Computed values

C₈H₈Ag₂N₄O₅S (P1̄) / r2SCAN+rVV10 shifted to the HSE06 gap / direct optical absorption onset E_onset at 10 μm⁻¹ 3.97 eV